Co1 Ga1 Ni1 Ta1 (No. 216); r2SCAN meta-GGA (remark: doubtful: a missing or small moment may come from starting with too little spin, or none); B_0 222 GPa